Formula & Symmetry & Method & ⟨d_NN⟩ (Mo site, 8-fold coordination) [Å] \\
\hline
Mo3Nb7 & C2/m & r²SCAN & 2.804 \\
MoTaNb2W4 & C2/m & r²SCAN & 2.768 \\